clean (111) surface of copper, reaction [C4H9S]* + Zr(NMe2)4 → NMe2* + [C4H9S]Zr(NMe2)3 (Zr(NMe2)4 = tetrakis(dimethylamido)zirconium) at a full inhibitor layer of butanethiol (bound by BuSH → C4H9S* + ½ H2; 6.1 per nm²), less one molecule per cell,, 1.48 nm² supercell, gas pressure 10 Pa | transition-state theory on optB88-vdW//r²SCAN+rVV10 (remark: not checked against measurements; a higher saddle may lie on the way; a surface atom is drawn up, over an unknown barrier; an inhibitor lifts off the surface, over an unknown barrier; from a constrained structure, not a true saddle; the true top may be higher; with estimated vibrations) | log10 of the surface reaction rate constant relative to the adsorbed state, k in s⁻¹, T = 250 °C: -11.1
bare W(110), reaction PhCOOH → C7H5O2* + H* (by C-H scission; PhCOOH = benzoic acid), 1.13 nm² cell, gas at 10 Pa | transition-state theory on rev-vdW-DF2//r²SCAN+rVV10 (remark: this method missed its lab check on sticking probabilities; with estimated vibrations) | log10 of the surface reaction rate constant relative to the adsorbed state, k in s⁻¹, T = 250 °C: 5.5
amorphous SiO₂ with 4.1 OH/nm², reaction [C11H19O2]* + Ru(EtCp)2 → EtCp* + [C11H19O2]Ru(EtCp) (Ru(EtCp)2 = bis(ethylcyclopentadienyl)ruthenium) at a full inhibitor layer of 2,2,6,6-tetramethyl-3,5-heptanedione (enol) (bound by Hthd + OH* → C11H19O2* + H2O; 1.4 per nm²), 1.45 nm² supercell, gas pressure 10 Pa | transition-state theory on rev-vdW-DF2//r²SCAN+rVV10 (remark: not checked against measurements; a structure isn't fully relaxed; from a constrained structure, not a true saddle; one patch of a glass that a learned potential made; the reference layer relaxed to a lower form; the slab has a lower form; with estimated vibrations) | log10 of the surface reaction rate constant relative to the adsorbed state, k in s⁻¹, T = 250 °C: -66.9
OH/NH-covered β-Si₃N₄(0001), with 6.0 OH nm⁻² and 6.0 NH nm⁻², reaction N-H* + HfI4 → N-HfI3* + HI, 1.50 nm² supercell, gas pressure 10 Pa | transition-state theory on HSE06-D3(BJ)//r²SCAN+rVV10 (remark: r2SCAN+rVV10 missed its lab check on sticking probabilities; includes a surface proton's move; other bonds change too; the saddle may be that of another motion; the slab has a lower form; with estimated vibrations) | log10 of the surface reaction rate constant relative to the adsorbed state, k in s⁻¹, T = 250 °C: -9.7
amorphous Al2O3 with 7.2 OH per nm², reaction O-[C3H9Si]* + MoO2Cl2 → O-MoOCl2(O[C3H9Si])* at a full inhibitor layer of hexamethyldisilazane (bound by SiMe3(NHSiMe3) + H* → SiC3H9* + SiC3H11N; 2.7 per nm²), 1.11 nm² cell, gas at 10 Pa | transition-state theory on HSE06-D3(BJ)//r²SCAN+rVV10 (remark: not checked against measurements; one patch of a glass that a learned potential made; the slab has a lower form; with estimated vibrations) | log10 of the surface reaction rate constant relative to the adsorbed state, k in s⁻¹, T = 400 °C: 1.6
a-Si₂N₂O surface with 1.7 NH₂ nm⁻², 3.4 OH nm⁻² and 3.4 NH nm⁻², reaction O-H* + Ru(tmm)(CO)3 → O-Ru(CO)3(tmm·H)* (Ru(tmm)(CO)3 = tricarbonyl(trimethylenemethane)ruthenium) at a full inhibitor layer of (dimethylamino)trimethylsilane (bound by SiMe3(NMe2) + H* → SiC3H9* + C2H7N; 2.5 per nm²), less one molecule per cell,, 1.18 nm² supercell, gas pressure 10 Pa | transition-state theory on optB88-vdW//r²SCAN+rVV10 (remark: not checked against measurements; its edge-sharing tetrahedra may be unusually reactive; one patch of a glass that a learned potential made; the slab has a lower form; with estimated vibrations) | log10 of the surface reaction rate constant relative to the adsorbed state, k in s⁻¹, T = 250 °C: -8.4
bare Ru(0001), reaction Ru(tmm)(CO)3 → Ru(tmm)(CO)2* + CO* (Ru(tmm)(CO)3 = tricarbonyl(trimethylenemethane)ruthenium) at a full inhibitor layer of trimethoxy(propyl)silane (bound by Si(nPr)(OMe)3 → SiC6H15O3* + ½ H2; 1.9 per nm²), 1.57 nm² cell, gas at 10 Pa | transition-state theory on rev-vdW-DF2//r²SCAN+rVV10 (remark: not checked against measurements; from a constrained structure, not a true saddle; the inhibitors move aside, over an unknown barrier; the top may be a constrained point on the way into the layer; with estimated vibrations) | log10 of the surface reaction rate constant relative to the adsorbed state, k in s⁻¹, T = 250 °C: -0.1
amorphous HfO₂ with 6.7 OH/nm², reaction O-H* + MoCl5 → O-MoCl4* + HCl at a full inhibitor layer of aniline (bound by aniline + OH* → C6H6N* + H2O; 4.2 per nm²), 1.19 nm² supercell, gas pressure 10 Pa | transition-state theory on HSE06-D3(BJ)//r²SCAN+rVV10 (remark: not checked against measurements; one patch of a glass that a learned potential made; the adsorbed precursor is ionized, so this holds only at about one per cell; with estimated vibrations) | log10 of the surface reaction rate constant relative to the adsorbed state, k in s⁻¹, T = 400 °C: -6.3
OH- and H-passivated Si(100)-(2×1) with one of each on every dimer and the OH groups lined up on a single side of the row, reaction Si-H* + aniline → Si-NHPh* + H2, 1.18 nm² supercell, gas pressure 10 Pa | transition-state theory on rev-vdW-DF2//r²SCAN+rVV10 (remark: this method missed its lab check on sticking probabilities; with estimated vibrations) | log10 of the surface reaction rate constant relative to the adsorbed state, k in s⁻¹, T = 250 °C: -3.7
clean TiN(100), reaction [C5H8O2]H* + RuO4 → [C5H8O2]ORuO2(OH)* at a full inhibitor layer of pivalic acid (bound by tBuCOOH → C5H9O2* + ½ H2; 3.9 per nm²), 1.78 nm² supercell, gas pressure 10 Pa | transition-state theory on rev-vdW-DF2//r²SCAN+rVV10 (remark: not checked against measurements; an unconfirmed saddle; each molecule is taken to wait as the bound ion; its electronic state is in doubt; the adsorbed precursor is ionized, so this holds only at about one per cell; the reference layer relaxed to a lower form; with estimated vibrations) | log10 of the surface reaction rate constant relative to the adsorbed state, k in s⁻¹, T = 250 °C: -2.8
clean (100) surface of Si₀.₅Ge₀.₅ with p(2×2) ordering of buckled dimers, reaction Ge2H6 → GeH2* + H* + GeH3* (in which further bonds part too), 1.22 nm² supercell, gas pressure 10 Pa | transition-state theory on HSE06-D3(BJ)//r²SCAN+rVV10 (remark: r2SCAN+rVV10 missed its lab check on sticking probabilities; a lower path may exist; one random arrangement of the alloy; with estimated vibrations) | log10 of the surface reaction rate constant relative to the adsorbed state, k in s⁻¹, T = 250 °C: 5.8